First-principles data

When α-As$_{2}$Te$_{3}$ in C2/m (-1.5% uniaxial deformation along [001]) is calculated with SevenNet-l3i5+D3(BJ) (machine-learned potential), the lowest Γ-point phonon frequency excluding acoustic modes (imaginary reported as negative) is 36.26 cm⁻¹.

When IrNiSn$_{4}$ in P4/mmm is calculated with PET-OMat-S (machine-learned potential), the volume per atom is 21 Å³ per atom.

We ran optPBE-vdW on Y2Zn2Te in P-6m2 and found that its volume per atom is 25 Å³ per atom.

We ran DFT-HSE06 on Fr$_{2}$Na$_{3}$I$_{5}$ in C2/m and found that its volume per atom is 45 Å³ per atom.

When Rb$_{2}$SBr$_{4}$I$_{2}$ in C2/m is calculated with BEEF-vdW (remark: without LO-TO splitting), the ω$_{max}$(Γ) is 264 cm⁻¹.

When Heusler NbNi$_{2}$Ga in Fm-3m is calculated with DFT-r2SCAN, the lowest Γ-point phonon frequency excluding acoustic modes (imaginary reported as negative) is 126.1 cm⁻¹.

We ran HSEsol on Mg$_{3}$Cd$_{2}$ in C2/m and found that its density of states N(E) averaged over approximately E$_{F}$ ± 0.4 eV is 0.274 states/eV per atom.

We ran optB88-vdW on Cu$_{2}$GeS$_{3}$ in Imm2 (-1.2% uniaxial deformation along [001]) and found that its density of states N(E) averaged over approximately E$_{F}$ ± 0.2 eV is 0.092 states/eV per atom.